First-principles data

| Crystal | Space group | System | Theory | Remark | Result |
|---|---|---|---|---|---|
| GaAlSe3 | No. 36 | two-dimensional crystal, 3 ML | r2SCAN+D4 | - | VBM depth below vacuum 6.3 eV |
| RuCu4Al5 | Cm | neutral H interstitial, 30-atom cell, from the pure elements | PET-MAD-S 1.6 (machine-learned potential) | doubtful: the cell isn't fully relaxed | defect formation enthalpy ΔH_f 0.5 eV |